BiPtBa (11-20) [P63/mmc, hexagonal], film thickness 4.7 Å
functional: r²SCAN
work function: 3.53 eV

InCu3 (0001) [P63/mmc, hexagonal], film thickness 4.3 Å
functional: PET-OMat-S (machine-learned potential)
specific surface energy: 1.00 J/m²

Al3CuRh4 [Pmmm, orthorhombic], point defect Ni(Cu), on 1 of 4 sublattice sites
functional: MGGAC
N(E) within ~0.4 eV of E_F: 0.413 states/eV per atom

InSc2N3 [P4/mmm, tetragonal]
functional: r²SCAN
a-axis length: 3.214 Å
length of lattice vector c: 13.74 Å

TiTaC [P3m1]
functional: GGA-PBEsol
N(E) within ~0.4 eV of E_F: 0.752 states/eV per atom

MnFe4Pt3Ni4 [Pmmm]
functional: r2SCAN+rVV10
N(E) within ~0.4 eV of E_F: 0.590 states/eV per atom
spin polarisation in the vicinity of the Fermi level: -54.29 %
largest local magnetic moment (spin contribution): 3.904 μ_B

Ca2Cu3Ga2 [C2/m], Li substituting for Ga, 1 in 8
functional: r2SCAN+SOC
remark: doubtful: it includes the strain energy of another functional's geometry
energy of substitution: 1.07 eV

Al5CoFe4 [P4/mmm, tetragonal], point defect Au(Co), on 1 of 4 sublattice sites
functional: r²SCAN
remark: doubtful
N(E) within ~0.4 eV of E_F: 0.522 states/eV per atom
spin polarisation in the vicinity of the Fermi level: -20.73 %
net magnetic moment of the simulation cell (spin only): 13.02 μ_B
largest local magnetic moment (spin contribution): 2.522 μ_B

Ag3PdBa4 [Pmm2, orthorhombic]
functional: rev-vdW-DF2
N(E) within ~0.4 eV of E_F: 0.666 states/eV per atom

AlHf6N (11-20) [R-3, rhombohedral], film thickness 8.3 Å
functional: r²SCAN
work function: 3.69 eV

Sr4Zn2As2BiSb [Cm]
functional: GGA-PBEsol
E_form: -0.86 eV per atom

Cu6Mg6Ca [C2/m, monoclinic], point defect Zn(Cu) (site 2 of 2), on 1 of 12 sublattice sites
functional: GGA-PBEsol
energy of substitution: -0.18 eV

Co5Rh3Ru4 [P3m1, trigonal], point defect Pd(Ru) (site 1 of 4), dopant: Pd, 25%
functional: GGA-PBEsol
remark: doubtful
N(E) within ~0.4 eV of E_F: 1.201 states/eV per atom
spin polarisation in the vicinity of the Fermi level: -3.42 %
net magnetic moment of the simulation cell (spin only): 6.043 μ_B
largest local magnetic moment (spin contribution): 1.738 μ_B

Ba2AgZn4Al3 [P-4m2]
functional: GGA-PBEsol
N(E) within ~0.4 eV of E_F: 0.533 states/eV per atom

Zr4AsN2S [P-6m2], neutral S interstitial, 32-atom cell, from the pure elements
functional: GGA-PBEsol
E_form: 3.16 eV

TcCaF6 [Fm-3m, cubic], neutral point defect V(Ca), supercell size: 32 atoms, reference: pure elements
functional: PET-OMat-S (machine-learned potential)
E_form: 8.95 eV

In2Ti6N (111) [Fm-3m, cubic], film thickness 19.1 Å
functional: HSE
computed electronic band gap: 0.00 eV

In6AuNiCoPd [Pm, monoclinic]
functional: LDA
N(E) within ~0.4 eV of E_F: 0.395 states/eV per atom

CuGa2AsS2 [I-4m2], Ge substituting for Ga, 1 in 10
functional: WC
remark: doubtful: the moment doesn't fit the electron count, so bands are partly filled on this k-mesh
computed maximum gap around the Fermi energy: 0.282 eV
computed gap between the highest occupied and lowest unoccupied levels: 0.000 eV

BiAu3Mg4 [R-3m, rhombohedral], point defect Pt(Au) (8-fold site), dopant: Pt, 16.7%
functional: OFR2
N(E) within ~0.4 eV of E_F: 0.298 states/eV per atom

Ni2ZnSnPb3 [Cm]
functional: HISS
mean atomic volume: 20.9 Å3/atom

GaCuAuSc [F-43m, cubic], point defect Pd(Cu), on 1 of 8 sublattice sites
functional: r²SCAN
a-axis length: 6.379 Å
⟨d⟩ from the doped site to its 8 NNs: 2.784 Å
change in average atomic volume: 0.575 %

Mo3TiN4 [P63/mmc, hexagonal]
functional: LDA
N(E) within ~0.4 eV of E_F: 0.453 states/eV per atom

Sc3MgO [Pm-3m, cubic], neutral point defect V(O), 40-atom host supercell
functional: r²SCAN
N(E) within ~0.4 eV of E_F: 0.710 states/eV per atom

CuRh3Y2 [R-3m, rhombohedral], point defect Au(Cu), dopant: Au, 12.5%
functional: HSE
N(E) within ~0.4 eV of E_F: 0.558 states/eV per atom

GaCoRhNb [I-4m2, tetragonal]
functional: GGA-PBEsol
C33: 335.4 GPa
C44: 79.42 GPa
ν_H: 0.361

SnHf2Se4Te2 [P3m1, trigonal], point defect La(Hf) (next to 6 Se), on 1 of 8 sublattice sites
functional: r2SCAN+D3(BJ)
a-axis length: 3.905 Å
length of lattice vector c: 19.00 Å
⟨d⟩ from the doped site to its 6 NNs: 2.908 Å
change in average atomic volume: 0.980 %

Ga3Cd2ZnV [C2/m, monoclinic]
functional: r2SCAN+SOC
remark: doubtful: the cell and its end members may not have kept one structure
VZn3Ga3–VCd3Ga3 mixing energy (R-3m endmembers as reference): 13.34 meV/atom

MoSr2O5 [C2/m, monoclinic], point defect Ta(Mo), on 1 of 4 sublattice sites
functional: r²SCAN
computed maximum gap around the Fermi energy: 3.046 eV
computed gap between the highest occupied and lowest unoccupied levels: 0.000 eV

GaS2 [P-1, triclinic], 2D sheet, number of layers: 3
functional: rSCAN
computed electronic band gap: 1.40 eV

Ni6Pt3Co5 [P3m1, trigonal]
functional: rev-vdW-DF2
N(E) within ~0.4 eV of E_F: 1.276 states/eV per atom
spin polarisation in the vicinity of the Fermi level: -63.14 %
largest local magnetic moment (spin contribution): 1.774 μ_B

GaMnGe [P4/nmm, tetragonal], point defect Ag(Mn), on 1 of 8 sublattice sites
functional: PBEsol+DMFT
max. long-lived d moment (PM state): 2.655 μ_B
max. d-shell μ_inst: 3.059 μ_B